{"formula": "Ir₈Pd (001) surface", "sg": "I4/mmm, No. 139", "case": "film 5.7 angstroms in thickness", "xc": "BEEF-vdW", "electron work function [eV]": 5.57}
{"formula": "Sc₃Zn₂Ga (110) surface", "sg": "P4/mmm, No. 123", "case": "film 9.3 angstroms in thickness", "xc": "HSEsol", "electron work function [eV]": 4.05}
{"formula": "Ta₄IrCo (101) surface", "sg": "P4/mcc, No. 124", "case": "film 9.8 angstroms in thickness", "xc": "HSE06", "electron work function [eV]": 4.48}
{"formula": "Pb₆Se₅Te (010) surface", "sg": "C2/m, No. 12", "case": "film 6.5 angstroms in thickness", "xc": "LDA", "electron work function [eV]": 4.50}
{"formula": "Hf₆GaBi₂ (101̄0) surface", "sg": "P6̄2m, No. 189", "case": "film 19.7 angstroms in thickness", "xc": "PBEsol", "electron work function [eV]": 3.89}
{"formula": "Cu4Al", "sg": "P21/m", "case": "(001) surface, 12.7 Å film", "xc": "HSE06", "electron work function [eV]": 4.31}
{"formula": "Ca₂IrPdZn (100) surface", "sg": "Imm2, No. 44", "case": "film 6.2 angstroms in thickness", "xc": "HSE06", "remark": "doubtful", "electron work function [eV]": 3.38}
{"formula": "UTcC₂ (001) surface", "sg": "Pnma, No. 62", "case": "film 5.5 angstroms in thickness", "xc": "r2SCAN+D3(BJ)", "electron work function [eV]": 4.82}
{"formula": "MnP-type PdGe", "sg": "Pnma", "case": "(110) surface, 6.1 Å film", "xc": "PBEsol", "electron work function [eV]": 4.60}
{"formula": "BaPt₂Zn₄", "case": "thin film exposing the (100) face, roughly 8 angstroms thick, using the ordered phase's crystallographic axes", "xc": "r2SCAN", "electron work function [eV]": 3.85}
{"formula": "Ir₂ZnGa (110) surface", "sg": "P4/mmm, No. 123", "case": "film 10.6 angstroms in thickness", "xc": "r2SCAN", "electron work function [eV]": 5.05}
{"formula": "La₂NiAl₄Ge₂ (100) surface", "sg": "I4/mmm, No. 139", "case": "film 6.3 angstroms in thickness", "xc": "HSE06", "electron work function [eV]": 3.61}
{"formula": "ordered Hf₀.₂₅Zr₀.₅Ti₀.₂₅N (112̄0) surface", "sg": "P6̄m2, No. 187", "case": "film 7.7 angstroms in thickness", "xc": "r2SCAN", "electron work function [eV]": 3.83}
{"formula": "Sc2RuSn", "case": "(110) film, about 9 Å thick (on the ordered crystal's own axes), with Ni for the outermost Ru", "xc": "r2SCAN", "electron work function [eV]": 3.76}
{"formula": "Ti₄C (101̄1) surface", "sg": "R3̄m, No. 166", "case": "film 5.1 angstroms in thickness", "xc": "r2SCAN", "electron work function [eV]": 3.76}
{"formula": "Hf2TaAu", "sg": "P4/mmm", "case": "(110) surface, 7.1 Å film", "xc": "PBEsol", "electron work function [eV]": 4.36}
{"formula": "Zr4N5", "sg": "I4/m", "case": "(100) surface, 10.8 Å film", "xc": "r2SCAN", "electron work function [eV]": 2.26}
{"formula": "Pd6CuAs", "sg": "I4/mmm", "case": "(100) surface, 10.1 Å film", "xc": "r2SCAN+rVV10", "electron work function [eV]": 5.04}
{"formula": "Ni₄Al (001) surface", "sg": "I4/m, No. 87", "case": "film 5.3 angstroms in thickness", "xc": "MVS", "electron work function [eV]": 4.89}
{"formula": "NiIn₂ (100) surface", "sg": "Fddd, No. 70", "case": "film 7.9 angstroms in thickness", "xc": "AM05", "electron work function [eV]": 3.81}
{"formula": "CdSn₂O₂Br₂", "case": "N(O) defect in a sheet, 25% N-doped", "xc": "r2SCAN", "remark": "doubtful", "electron work function [eV]": 5.82}
{"formula": "HfVO4", "case": "(001) film, about 10 Å thick ({110} on the underlying tetragonal axes), with S for the outermost O", "xc": "mBEEF", "remark": "doubtful", "electron work function [eV]": 7.04}
{"formula": "RhCo₂Pt", "case": "thin film exposing the (100) face, about 7 Å thick, with aluminum in place of the outermost cobalt", "xc": "HSE06", "remark": "doubtful", "electron work function [eV]": 4.68}
{"formula": "YTi₂Ir₂ (100) surface", "sg": "I4/mmm, No. 139", "case": "film 8.4 angstroms in thickness", "xc": "MVS", "electron work function [eV]": 3.69}